Simulation summary

Crystal, Space group, System, Method, Remark, Result, measured
Ge3Mo2O9, "P-1, #2", -, r2SCAN+U, -, density 6.35 g/cm^3; ΔE vs. competing phases 70 meV per atom, -
W3TeS5, "C2/m, #12", -, "an optimally tuned hybrid (PBE-based, with a spin-orbit correction)", -, calculated lowest direct band gap minus fundamental band gap from the optimally tuned hybrid 0.34 eV, -
Pb2BiIr3O11, Pn-3, -, DFT-r2SCAN, -, density 10.56 g/cm^3; ΔE vs. competing phases 46 meV per atom; cohesive energy per atom 4.60 eV atom⁻¹; DOS at EF 0.26 per eV per atom, -
ordered SnTe0.5Se0.5(11-20) slab, "R3m, #160", -, r2SCAN+rVV10, -, specific surface energy 0.41 J/m^2, -
Sc4PtSb4, "P-43m, #215", -, DFT-r2SCAN, -, formation energy -1.08 eV atom⁻¹, -
SrCu7Mn4GaGe3Se16, "P1, #1", -, DFT-HSE06, -, formation energy -0.65 eV atom⁻¹, -
LaBiO2S, "I4mm, #107", -, r2SCAN+rVV10, -, net spin moment 0.00 Bohr magnetons per atom, -
ScWN3, "R3c, #161", -, "the study of doping limits (r2SCAN, against HSE06's band edges)", -, EC − EF at the n-type doping limit 0.13 eV; E_pin(p-type) − E_VBM 1.59 eV, -
Sm2Mg2NiCuBi4(11-20) slab, "P3m1, #156", -, DFT-r2SCAN, "on (11−20), next to Ni and Sm, at a higher saddle than the lowest, with the bond at 1.30 Å", r2SCAN transition-state energy for H2 dissociation -0.32 eV, -
ScHfCuAl3, "R-3m, #166", -, "r2SCAN, from the Fermi surface", -, mean plasma energy ħω_p 3.49 eV, -
Ti2CN, "Fd-3m, #227", -, DFT-r2SCAN, -, calculated electronic band gap 0.00 eV, -
NaInGe2N4, "Pc, #7", -, DFT-r2SCAN, -, bulk modulus 146 GPa, -
Ca7Ti8TcO24, "Pmm2, #25", -, DFT-r2SCAN, -, volume 11.1 Å^3/atom, -
Li2Mg2O3, R-3m, -, DFT-r2SCAN, -, hole self-trapping energy 0.48 eV; depth of the in-gap state of the self-trapped hole 1.60 eV, -
ScP, F-43m, -, r2SCAN+rVV10, -, calculated electronic band gap 1.88 eV, ScP (Fm-3m): band gap 1.1 eV (p to d gap)
Ba7Ta8O24, "Pm-3m, #221", compare: mixture, LDA against the same mixture relaxed again, -, LDA decomposition energy (compound minus competing-phase mixture) -31 meV per atom, -
Mn3Fe2Si3, P63/mcm, -, DFT-r2SCAN, -, volume 12.2 Å^3/atom, -
ZnSnP2 (zinc tin phosphide), "Pna21, #33", -, r2SCAN+rVV10, -, net spin moment 0.00 Bohr magnetons per atom, -
chalcopyrite copper aluminum ditelluride, -, -, DFT-PBEsol, -, bulk modulus 58 GPa, -
Hf2TaW3(20-25) slab, "R-3m, #166", -, DFT-r2SCAN, -, specific surface energy 3.21 J/m^2, -
Y2O3 (yttria), "P42/nmc, #137", -, DFT-r2SCAN, -, density 4.88 g/cm^3; ΔE vs. competing phases 162 meV per atom; cohesive energy per atom 7.06 eV atom⁻¹, "Y2O3 (Ia-3): density 5.01 g/cm³ (298 K), cohesive energy 7.257 eV per atom (heats of formation)"
Li2MgAl4Te8, P-4, -, r2SCAN+rVV10, -, formation energy -0.73 eV atom⁻¹, -
Sr6Mg19Al4, "F-43m, #216", -, DFT-r2SCAN, -, formation energy -0.12 eV atom⁻¹, -
Sr15SnW8O40, "P1, #1", carriers: both, DFT-HSE06, -, "smallest principal electron effective mass (HSE06) 0.99 m_0; assured electron density-of-states effective mass (HSE06) 4.06 m_0; electron Fermi-surface complexity factor calculated with the HSE06 hybrid functional 2.2; assured electron complexity factor (HSE06) 2.1; HSE06 minimum direct CB1–CB2 splitting near the CBM 0.03 eV; minimum vertical separation between the two lowest conduction bands near the CBM (HSE06, up to 5 eV) 0.03 eV", -
Sr23HgZr4O32, "Cmmm, #65", -, PBE0, -, formation energy -2.91 eV atom⁻¹, -
AlSbO4 (aluminum antimonate), "Cmmm, #65", -, DFT-r2SCAN, -, density 5.77 g/cm^3; ΔE vs. competing phases 8 meV per atom; cohesive energy per atom 5.22 eV atom⁻¹, -
Ta6Ni16Ga4Ge3(110) slab, "I4/mmm, #139", treated as non-magnetic, DFT-r2SCAN, -, specific surface energy 2.32 J/m^2, -
Cs2Sc5Th3As4Te6, "R-3m, #166", -, DFT-r2SCAN, -, net spin moment 0.00 Bohr magnetons per atom, -
K3HgInS4, P212121, -, DFT-HSE06, -, calculated minimum vertical gap between the valence and conduction bands 2.84 eV; calculated band gap in the presence of spin-orbit coupling 2.83 eV, -
Y3BiO6, "Ia-3, #206", -, "the study of doping limits (r2SCAN, against HSE06's band edges)", -, E_pin(p-type) − E_VBM 0.25 eV; EC − EF at the n-type doping limit 1.71 eV, -
Li2GeSe3, Cmc21, -, "the study of doping limits (r2SCAN, against HSE06's band edges)", -, E_pin(p-type) − E_VBM 0.81 eV; EC − EF at the n-type doping limit 0.59 eV; minimum of the electron and hole doping limits 0.59 eV, -
Mg2ZnO3, "Cmcm, #63", -, "r2SCAN+U, scaled to measurement", -, r²SCAN+U emission energy Eem of Mn²⁺ 1.72 eV, -